Simulation summary

| Formula | Space group | Case | Theory | Result | lab value |
|---|---|---|---|---|---|
| 1T-PdTe2 | - | - | WC | electronic density of states near the Fermi level (within about 0.2 eV) 0.477 states/eV per atom; ⟨vF⟩ 6.895 10⁵ m/s | - |
| TiSiO4 | R-3m, #166 | under 4 GPa | DFT (PBE) | mh* (harmonic average over directions) 1.129 m₀ | - |
| Ti2RuFeO6 | R3, #146 | under 3 GPa | AM05 | calculated direct gap Eg,dir 0.579 eV | - |
| AlP | Pa-3, #205 | at the lattice parameters of AlAs | hybrid DFT (HSE06) | calculated direct gap Eg,dir 1.562 eV | unstrained AlP (F-43m): smallest direct gap = 3.62 eV |
| MgFe3O2F6 | P21/c, #14 | - | PBE+U | lattice parameter a 5.682 Å; cell parameter along the b axis 4.811 Å; unit cell dimension c 10.44 Å; β (conventional cell) 96.30 degrees | - |
| cubic perovskite BaZrO3 | - | - | DFT (PBE) | calculated density 6.079 g cm⁻³; mean NN distance 2.289 Å; lattice parameter a 4.227 Å; average Zr-site bond length (6 nearest neighbors) 2.114 Å | density = 6.26 g/cm³ (pycnometry), a = 4.2 Å (cubic perovskite) |
| MnNi4 | R-3m, #166 | - | MACE-MPA-0 (machine-learned potential) | lowest zone-center optical phonon frequency (negative if imaginary) 80.90 cm⁻¹ | - |
| GaScN2 | P4/mmm | - | DFT (PBE) | formation enthalpy -0.9 eV per atom | - |